Computed values

At the HSE06 hybrid DFT level, Ti interstitial inside the layer of free-standing monolayer 2H-MoTe2 (remark: not checked against measurements) shows a binding energy of the free neutral atom to the sheet (positive if bound) of 3.81 eV.
According to r2SCAN meta-GGA, a Zn atom (bonded to 4 O; 3.81 Å from the defect) at interstitial H (charge +1; as a hydroxyl; nearest metals Zn at 2.3 Å, Zn at 2.6 Å, In at 2.6 Å, In at 2.6 Å and Ga at 2.8 Å) in amorphous oxide with a metal composition of In:Ga:Zn = 5:1:3 (remark: not checked against measurements; a learned potential made the glass; without the cell's charged background, about 0.2 eV higher per unit of positive charge; with the core hole its sign may differ) has an initial-state Zn 1s binding-energy shift (relative to its element's mean in the defect-free film) of 0.11 eV and an initial-state Zn 1s binding-energy shift (relative to the same atom without the defect) of -0.08 eV.
According to PBE0-D3(BJ)//ωB97X-D3(BJ), the dissociation of HCNH into HCN and H in the gas phase (parent molecule: iminomethyl radical) (remark: not checked against measurements) has a bond dissociation energy at 0 K of 0.97 eV.
According to r2SCAN+rVV10, the reaction HBr(g) → Br(surface) + 1/2 H2(g) on Br-adsorbed RuAl(110) (θ = 4.0 Br/nm², initially adsorbate-free surface) (surface area of 1.00 nm² per cell) (remark: this method missed its lab check; r2SCAN+rVV10's magnetism here may be an artefact) has a mean reaction energy (from zero up to this coverage) of -1.90 eV.
In experiments on Pb (Fm-3m), a = 4.95 Å (polycrystal, 298 K, X-ray powder diffraction). At the DFT (PBEsol) level, fcc Pb (remark: the lattice has imaginary phonons at 295 K in one or more functionals) shows a lattice constant a of 4.9341 Å.
According to PBE0-D3(BJ)//ωB97X-D3(BJ), the gas-phase dissociative ionization e⁻ + CFBr2I → CFBr2 + I⁺ + 2 e⁻ has a thermochemical threshold energy at 0 K of 12.15 eV.
At the r2SCAN+rVV10 level, HfI4 adsorbed on a full inhibitor layer of (dimethylamino)trimethylsilane (bound by SiMe3(NMe2) → SiC5H14N* + ½ H2; 1.9 per nm²) on bare ruthenium(0001) (A = 1.57 nm² per cell) (remark: not checked against measurements) shows a molecular adsorption energy (negative if bound) of -0.43 eV.
At the PBEsol on HSE06 geometries level, a N vacancy defect complexed with N-site C in AlN (charge +1, spin 1/2, about Cs symmetry, nucleus: Al with 3 N at 1.90 to 1.92 Å and 1 C at 1.99 Å, 5.98 Å from the atom with the most spin) (remark: the isotropic part lacks core polarization) shows an isotropic ²⁷Al hyperfine coupling a of 29.9 MHz and an axial ²⁷Al hyperfine coupling b (A∥ = a + 2b) of 4.08 MHz.
At the ωB97M-V//ωB97X-D3(BJ) level, gaseous Pt(allyl)2 (name: bis(allyl)platinum) (remark: not checked against measurements; the ion is at best metastable) shows an adiabatic electron affinity (the anion is rearranged) of -0.27 eV and an anion vertical detachment energy (the anion is rearranged) of 0.25 eV.
At the r2SCAN with HSE06 band edges level, an interstitial Al atom in ZnSe (at the chemical-potential limit giving the lowest formation energy, Δμ(Al) = -0.07 eV (elemental reference)) (remark: a lower state may be missing; the guest may have taken a host atom's site; not checked against measurements) shows a formation energy with Fermi level at valence band top (charge +1) of 1.18 eV.
At the rev-vdW-DF2 level, the reaction Al(C2H5)2(MeCp)* → Al(C2H5)(MeCp)* + C2H5* on Al/Sc-terminated Al3Sc(111) (remark: this method puts whole depositions too far uphill) shows a reaction energy (each species adsorbed separately) of -0.09 eV.
According to rev-vdW-DF2, Rh(cod) adsorbed on Rh(111) precovered with 4.0 N per nm² (1.01 nm² cell, cod: 1,5-cyclooctadiene) has a net Bader charge on the adsorbate of 0.51 e, a work function change on adsorption of -1.38 eV and a highest harmonic wavenumber of the adsorbate of 3042 cm-1.
At the rev-vdW-DF2//r2SCAN+rVV10 level, EtSH adsorbed on amorphous HfO2 with 6.7 OH per nm² (molecular adsorption, coverage 0.84 nm⁻²) (remark: not checked against measurements; one small patch, and a learned potential made the glass) shows an adsorption energy (negative if bound) of -0.81 eV.
At the PBEsol at r2SCAN's lattice level, an interstitial C atom complexed with a substitutional Pt impurity in Si (charge +1, Cs symmetry, local vibrational mode: the highest of 2) shows a harmonic wavenumber (64-site cell, one k-point) of 982 cm-1.
At the r2SCAN-D4/SMD//B3LYP-D4 level, the aqueous cleavage of the Si-Si bond of SiH2F-SiH3 (a cluster model of silicon) by water (3 further explicit waters, in pure water, associative path) (remark: this method missed its lab check) shows a Gibbs energy of the reactant complex relative to the separated reactants (25 °C) of 16.4 kJ/mol, a Gibbs energy of the first intermediate relative to the separated reactants (adduct, 25 °C) of 55.9 kJ/mol, a Gibbs energy of the second intermediate relative to the separated reactants (with the bond broken and a new group on the center, 25 °C) of 66.2 kJ/mol, a Gibbs energy of the third transition state relative to the separated reactants (3 H transfers, 25 °C) of 64.3 kJ/mol and a Gibbs energy of the product complex relative to the separated reactants (25 °C) of -89.4 kJ/mol.
At the r2SCAN+rVV10 level, RuCpEt(CO)2 adsorbed on bare Mo(110) (coverage 0.89 per nm², intact) shows a largest change in C-H bond length on adsorption of 0.084 Å.
According to r2SCAN meta-GGA, an interstitial O atom in W (space group Im-3m) has a relaxation volume (216-site supercell) of 9.8 Å³, a distance from the defect atom to the nearest W atom of 1.96 Å and a Bader charge of the O defect atom of -1.30 e.
According to HSE06 on r2SCAN geometries, an O atom (bonded to 2 Ga and 2 Zn; 3.35 Å from the defect) at an O vacancy holding one H (charge -1; as H on metal; the missing O was bonded to 1 In and 3 Zn; nearest metals In at 1.4 Å, Zn at 2.2 Å, Zn at 2.4 Å, Zn at 3.0 Å and In at 3.2 Å) in InGaZnO4 in the amorphous phase (remark: such values missed their lab check; a learned potential made the glass; metals trap two of the electrons, and in HSE06 such forms are almost never as stable as charge +1; includes a lasting rearrangement of the glass; the sign means little, as η is near 1) has a quadrupole coupling C_Q of ¹⁷O of -4.48 MHz.
According to scalar-relativistic r2SCAN, the rubidium–hafnium neutral-atom pair in isolation (lowest electronic state found, positive when Hf carries the partial positive charge) has a dipole moment (0.8 Å apart) of -2.65 D, a dipole moment (0.9 Å apart) of -1.87 D, a dipole moment (1 Å apart) of -1.43 D, a dipole moment (1.1 Å apart) of -1.12 D, a dipole moment (1.2 Å apart) of -0.50 D and a dipole moment (1.3 Å apart) of -0.60 D.
According to optB88-vdW on rev-vdW-DF2 geometries, an ordered monolayer of the aminosilane C8H21NSi (O-H* + R-SiMe2(NMe2) → O-SiMe2R* + HNMe2, R = butyl) on α-quartz SiO2(0001) with 9.7 geminal silanols per nm² (remark: not checked against measurements; a small difference, which magnifies errors) has a reaction energy per added molecule (on going from 1.95 to 2.44 per nm², negative if favourable) of -1.0 eV and a reaction energy per added molecule (on going from 2.44 to 3.25 per nm², negative if favourable) of 0.3 eV.
According to B2GP-PLYP-D3(BJ)//ωB97X-D3(BJ), the gas-phase dissociative electron attachment e⁻ + SiF(OMe)2 → SiF(OMe) + OCH3⁻ (remark: not checked against measurements) has a thermochemical threshold energy at 0 K of 1.35 eV.
According to scalar-relativistic LDA, the nickel–arsenic neutral-atom pair in isolation (lowest-energy state found, with respect to the isolated atoms) (remark: not checked against measurements) has an interaction energy (0.6 Å apart) of 801.5 eV, an interaction energy (0.7 Å apart) of 463.5 eV, an interaction energy (0.8 Å apart) of 273.9 eV, an interaction energy (0.9 Å apart) of 161.1 eV, an interaction energy (1 Å apart) of 93.55 eV and an interaction energy (1.1 Å apart) of 54.58 eV.
According to TASK on r2SCAN geometries, Sb-substituted Ge (Fd-3m, dopant site fraction 3.12%, dopant density 1.4×10²¹ cm⁻³) (regularly spaced neutral dopants, constrained to the pristine r2SCAN cell, no SO coupling, CBM assigned to the L point) (remark: not checked against measurements) has a dopant scattering potential for electrons (rms matrix element times cell volume, between states 1.11 Å⁻¹ apart and 0.03 eV from the band edge) of 15 eV Å³.
At the transition-state theory on PBE0-D3(BJ) on r2SCAN+rVV10 geometries level, one HCl molecule in B- and P-doped silica glass with B:P:Si = 3:2:14 (simulated as Si28B6P4O75) (remark: not checked against measurements; the glass is a bond-switching model; for the intact gas, which may also react with the glass; uncertain by an order of magnitude or more; a real film may be far more permeable; in some cells the gas reacts beyond the saddle, or the top is approximate, as no saddle converged) shows a log10 of the permeability in mol/(m s Pa) (dilute gas, 200 °C, median over 5 cells) of -27.0, a log10 of the permeability in mol/(m s Pa) (dilute gas, 400 °C, median over 5 cells) of -23.5 and a log10 of the permeability in mol/(m s Pa) (dilute gas, 900 °C, median over 5 cells) of -20.0.
At the scalar-relativistic MP2 level, the phosphorus–zirconium neutral-atom pair in isolation (lowest-energy state found, with respect to the isolated atoms) (remark: not checked against measurements) shows an interaction energy (2 Å apart) of -3.581 eV.
According to LAK on r2SCAN geometries, a Ga atom (neighbours O at 1.82, 1.86 and 1.87 Å; nearest metal Ga at 2.80 Å; 1.78 Å from the defect) at an O vacancy holding one H (charge 0; as H on metal; the missing O was bonded to 2 Ga and 1 Zn; nearest metals Ga at 1.6 Å, Ga at 1.8 Å, Zn at 2.1 Å, Ga at 3.2 Å and Ga at 3.3 Å) in a-GaZnO (Ga:Zn = 2:1) (remark: not checked against measurements; a learned potential made the glass; the isotropic part lacks core polarization; this form is never the stable one in HSE06) has an isotropic ⁶⁹Ga hyperfine coupling of 781 MHz, a principal ⁶⁹Ga hyperfine value (smallest in size) of 725 MHz, a principal ⁶⁹Ga hyperfine value (middle in size) of 727 MHz and a principal ⁶⁹Ga hyperfine value (largest in size) of 892 MHz.
According to harmonic transition-state theory on optB88-vdW//rev-vdW-DF2, HCOOH* → COOH* + H* on Co(0001) (remark: the same calculation in rev-vdW-DF2 missed its lab check on barriers; the barrier may be far too high, as the path may not begin at the reactant's lowest pose) has a log10 of the forward rate constant in s⁻¹ (200 °C) of 7.8, a log10 of the forward rate constant in s⁻¹ (300 °C) of 8.5, a log10 of the forward rate constant in s⁻¹ (400 °C) of 9.1, a log10 of the backward rate constant in s⁻¹ (300 °C, per site at unit coverages) of 5.2 and a log10 of the reaction probability per collision from the gas (300 °C) of -2.1.
According to r2SCAN-D4//ωB97X-D3(BJ), the gas-phase dissociative ionization e⁻ + SiCl3(acac) → SiCl2(acac) + Cl⁺ + 2 e⁻ (acac: acetylacetonato) (remark: not checked against measurements) has a thermochemical threshold energy at 0 K of 15.85 eV.
According to r2SCAN+rVV10, t-phase ZrO2 (space group P42/nmc) with 6.25 cation% Ge (-2% biaxial strain relative to the polar phase's (111) plane, lowest-energy orientation for this phase, one Zr30Ge2O64 SQS cell) has a mean Born effective charge of Ge of 3.96 e, a mean Born effective charge of Zr of 5.39 e and a mean Born effective charge of O of -2.65 e.
According to ωB97M-V//ωB97X-D3(BJ), the gas-phase dissociation C7F8⁻ → C7F7⁻ (SMILES F[C](F)c1c(F)c(F)c(F)c(F)c1F) + F (parent molecule: octafluorotoluene) (remark: not checked against measurements) has a dissociation energy at 0 K of 4.20 eV.
At the PBE0-D3(BJ)/SMD//B3LYP-D4 level, the aqueous cleavage of the Ge-S bond of Ge(OH)3-SGeH3 (a cluster model of sulfur-passivated germanium) by H3PO4 (3 additional explicit water molecules, 1 M etchant, associative mechanism, second alternative to the lowest pathway found) (remark: this method missed its lab check) shows a Gibbs energy barrier at 25 °C (largest rise from the reactants or any minimum reached first) of 93.2 kJ/mol.
At the HISS level, oxygen vacancy in 1:1:2 amorphous In-Ga-Zn oxide (In:Ga:Zn cation ratio) (site average, E_F at the conduction-band edge, referenced to ½O2) (remark: a learned potential made the glass; not checked against measurements; some of its traps are shallow in r2SCAN, and may ionise in a larger cell) shows a formation energy (charge 0) of 3.95 eV.